Simulation summary

Calculations on a surface Ru atom (bonded to H and 9 Ru; level with the adsorbate-free surface's top heavy atom; one of 2 alike) beside reacted SiH2 (split into SiH (on Ru) and H (on Ru)) on pristine Ru(0001) (0.99 nm⁻² coverage) with PBEsol ΔSCF on r2SCAN+rVV10 geometries (remark: its lab check passed, but had no case like this; other products may be lower) yield a Ru 3d5/2 binding energy (referenced to the Fermi level, calibrated to one measured line) of 279.69 eV and a Ru 3d5/2 binding energy shift relative to the substrate peak of -0.30 eV.